First-principles data

| formula | method | remark | reaction energy at infinite separation of the adsorbed species [eV] |
|---|---|---|---|
| CH2CHCH* dissociation to CHCHCH* + H* on the CoAl(110) surface exposing both Al and Co | r²SCAN+rVV10//rev-vdW-DF2 | not checked against measurements; the slab's lower magnetic state isn't used | -0.30 |